DFT results

- interstitial hydrogen near the interface of hexagonal BN on single-layer WSe₂, 3.3 Å into the h-BN from interface 2, bonded to 1 N at charge +1, bonded to 2 B at charge -1: r2SCAN+rVV10 (remark: one site in one model; shallow levels aren't counted; includes a wider rearrangement of the stack) ground-state charge for an electron chemical potential at the VBM of monolayer WSe₂ 1 e, equilibrium charge state (E_F at the 1L-WSe₂ CBM) -1 e